| Compound | System | Functional | Remark | Ga 1s XPS binding energy shift (initial-state approximation) referenced to the mean of all Ga sites in the defect-free film [eV] | Initial-state contribution to the Ga 1s binding energy shift, referenced to the same atom with no defect present [eV] |
|---|---|---|---|---|---|
| amorphous In-Ga oxide (In:Ga = 1:5) | Ga atom (bonded to 5 O; 3.46 Å from the defect) at an O vacancy holding one H (charge -1; as H on metal; the missing O was bonded to 1 In and 2 Ga; nearest metals Ga at 1.6 Å, Ga at 2.0 Å, In at 2.2 Å, Ga at 3.3 Å and Ga at 3.3 Å) | r²SCAN | not checked against measurements; a learned potential made the glass; metals trap two of the electrons, and in HSE06 such forms are almost never as stable as charge +1; without the cell's charged background, about 0.2 eV higher per unit of positive charge; with the core hole its sign may differ | 0.26 | 0.05 |